InGaZnO₄ quenched into the amorphous state at 270 K ps⁻¹, Zn atom (bonded to 4 O; 3.06 Å from the defect) at interstitial H (charge -1; as H on metal; nearest metals In at 1.8 Å, In at 2.8 Å, Zn at 3.1 Å, Ga at 3.1 Å and Zn at 3.3 Å); HSE06 on r2SCAN geometries (remark: such values missed their lab check; a learned potential made the glass; usually not the lowest form at this charge); C_Q(⁶⁷Zn): 41.0 MHz
a-InZnO (In:Zn = 1:3), Zn atom (bonded to 4 O; 3.93 Å from the defect) at an O vacancy holding one H (charge +1; as H on metal; the missing O was bonded to 3 In and 1 Zn; nearest metals Zn at 2.0 Å, In at 2.1 Å, In at 2.2 Å, In at 2.7 Å and Zn at 2.8 Å); HSE06 on r2SCAN geometries (remark: such values missed their lab check; a learned potential made the glass); C_Q(⁶⁷Zn): -25.4 MHz
In-Ga-Zn oxide (amorphous, 3:1:1 metal atomic ratio), Zn atom (bonded to 4 O; 3.60 Å from the defect) at an O vacancy (charge 0; the missing O was bonded to 3 In; nearest metals In at 1.7 Å, In at 1.8 Å, In at 2.2 Å, In at 3.2 Å and Ga at 3.6 Å); HSE06 on r2SCAN geometries (remark: such values missed their lab check; a learned potential made the glass); C_Q(⁶⁷Zn): 22.8 MHz
a-GaZnO (Ga:Zn = 1:2), Zn atom (with a share of the trapped electrons; neighbours O at 1.94 and 2.09 Å; nearest metal Zn at 2.36 Å; 2.7 Å from the defect) at interstitial H (charge -1; as a hydroxyl; nearest metals Zn at 2.4 Å, Ga at 2.4 Å, Zn at 2.4 Å, Zn at 2.7 Å and Zn at 2.7 Å); r²SCAN (remark: such values missed their lab check; a learned potential made the glass; metals trap two of the electrons, and in HSE06 such forms are almost never as stable as charge +1; the sign means little, as η is near 1); C_Q(⁶⁷Zn): 40.8 MHz; ηQ: 0.87